First-principles data

- Fe1 Pd3 (space group I4/mmm), neutral Fe antisite on the Pd site (site 3 of 3), cell size N_atoms = 32: HSE density of states within about 0.4 eV of the Fermi energy 0.331 states/eV per atom, spin polarization P close to the Fermi level -43.81 %, cell spin magnetic moment 38.69 Bohr magnetons, largest single-site spin moment (m_max) 3.829 Bohr magnetons
- Ga4 Mo3 (space group Immm): optPBE-vdW density of states within about 0.4 eV of the Fermi energy 0.583 states/eV per atom
- Ag4Al3 (space group R3): LDA density of states within about 0.4 eV of the Fermi energy 0.293 states/eV per atom
- ordered Zr0.5Ti1.5NbSb (space group I4mm): r2SCAN+SOC density of states within about 0.4 eV of the Fermi energy 0.734 states/eV per atom, enthalpy of mixing ΔH_mix from the P4/mmm end members Ti2NbSb and Zr2NbSb 26.44 meV atom⁻¹
- Cd3 Co1 O4 (space group Pm-3m): WC (remark: not the ground state) density of states within about 0.4 eV of the Fermi energy 0.526 states/eV per atom, spin polarization P close to the Fermi level -83.45 %, largest single-site spin moment (m_max) 2.564 Bohr magnetons
- Ge2 Ti2 W1 (space group P4/mbm), neutral interstitial N atom, cell size N_atoms = 30: r2SCAN+SOC density of states within about 0.4 eV of the Fermi energy 0.500 states/eV per atom
- Pt1 S4 Se2 Ta2, Br-for-Se substitution in a sheet, 1 out of 10: HSE density of states within about 0.4 eV of the Fermi energy 0.081 states/eV per atom
- Ir5 Nb3 Ta1 (space group Imm2): GGA-PBEsol density of states within about 0.4 eV of the Fermi energy 0.695 states/eV per atom, enthalpy of mixing ΔH_mix from the I4/mmm end members Ta4Ir5 and Nb4Ir5 -0.476 meV atom⁻¹
- Hf2 S5 Ta1 Te1 (space group P3m1), Ti-for-Hf substitution (6-fold site), 1 out of 8: SCAN+rVV10 (remark: doubtful) density of states within about 0.4 eV of the Fermi energy 0.360 states/eV per atom
- Co2 Eu1 P2 (space group I4/mmm), Ru-for-Co substitution, 1 out of 10: BEEF-vdW density of states within about 0.4 eV of the Fermi energy 1.305 states/eV per atom, spin polarization P close to the Fermi level 60.82 %, cell spin magnetic moment 39.17 Bohr magnetons, largest single-site spin moment (m_max) 6.470 Bohr magnetons
- Ir3Zn2 (space group R-3m), Au substituting for Zn, 1 in 14: r2SCAN+SOC density of states within about 0.4 eV of the Fermi energy 0.646 states/eV per atom
- Al1 Ga1 Pd1 Ru1 (space group F-43m), Zn-for-Ga substitution, 1 out of 8: GGA-PBEsol density of states within about 0.4 eV of the Fermi energy 0.317 states/eV per atom
- ordered W0.5Mo1.5C (space group P2): AM05 density of states within about 0.4 eV of the Fermi energy 0.552 states/eV per atom
- La2 Pt5 Zn5 (space group Pmmm): AM05 density of states within about 0.4 eV of the Fermi energy 0.467 states/eV per atom
- Ga2 Pt1 Zr1 (space group Pnma): r²SCAN density of states within about 0.4 eV of the Fermi energy 0.227 states/eV per atom
- ordered In1.5Al2.5N3P (space group P3m1): rev-vdW-DF2 density of states within about 0.4 eV of the Fermi energy 0.064 states/eV per atom
- CrB-type MnB, Lu-for-Mn substitution, 25% Lu doping: TM density of states within about 0.4 eV of the Fermi energy 0.564 states/eV per atom, spin polarization P close to the Fermi level 2.18 %, cell spin magnetic moment 6.191 Bohr magnetons, largest single-site spin moment (m_max) 2.466 Bohr magnetons
- Ga2 La1 (space group Fd-3m), Pb-for-Ga substitution, 6.25% Pb doping: MS-PBEl density of states within about 0.4 eV of the Fermi energy 0.578 states/eV per atom
- Ba2 Nb5 O9 (space group P4/mmm), Fe-for-Nb substitution (4-fold site), 1 out of 10: r²SCAN density of states within about 0.4 eV of the Fermi energy 0.194 states/eV per atom, spin polarization P close to the Fermi level 8.82 %, cell spin magnetic moment 2.752 Bohr magnetons, largest single-site spin moment (m_max) 2.968 Bohr magnetons
- Fe1 Ni1 Pt2 (space group P4/mmm): HSEsol density of states within about 0.4 eV of the Fermi energy 0.317 states/eV per atom, spin polarization P close to the Fermi level -43.70 %, largest single-site spin moment (m_max) 3.728 Bohr magnetons
- Au2 Cu1 Ta1 (space group P4/mmm), neutral Au antisite on the Ta site, cell size N_atoms = 32: LDA density of states within about 0.4 eV of the Fermi energy 0.545 states/eV per atom
- HfNb4N5 (space group I4/m): TM density of states within about 0.4 eV of the Fermi energy 0.316 states/eV per atom
- Ag1 Au2 Cu1 Ge8 P8 (space group P2): BEEF-vdW density of states within about 0.4 eV of the Fermi energy 0.325 states/eV per atom
- Au4 Ti1 (space group I4/m), Al-for-Au substitution, 25% Al doping: HSE (remark: doubtful: the average over energy may be far from the value at the Fermi level itself, and can even change the other way) density of states within about 0.4 eV of the Fermi energy 0.351 states/eV per atom
- Ga2 Sr1 Y1 Zn2 (space group C2/m): HSE density of states within about 0.4 eV of the Fermi energy 0.310 states/eV per atom
- Al2B4SbAs5 (space group Cm): HSE density of states within about 0.4 eV of the Fermi energy 0.127 states/eV per atom
- HfNi4Ga3 (space group P4/mmm): TM density of states within about 0.4 eV of the Fermi energy 0.525 states/eV per atom
- Mo2 Si3 Ti3 (space group Amm2), neutral Ti-site vacancy (8-fold site), cell size N_atoms = 32: GGA-PBEsol density of states within about 0.4 eV of the Fermi energy 0.783 states/eV per atom
- Al1 Au5 Mg1 (space group P4/mmm), neutral Au antisite on the Mg site, cell size N_atoms = 28: r²SCAN density of states within about 0.4 eV of the Fermi energy 0.290 states/eV per atom
- Ag1 Au5 Sb1 (space group P4/mmm), neutral Au-site vacancy (10-fold site), cell size N_atoms = 28: r²SCAN density of states within about 0.4 eV of the Fermi energy 0.350 states/eV per atom
- As1 C2 In1 V4 (space group P-6m2): SOGGA density of states within about 0.4 eV of the Fermi energy 0.606 states/eV per atom
- In5 Sn1 Y2 (space group Pbam): GGA-PBEsol density of states within about 0.4 eV of the Fermi energy 0.424 states/eV per atom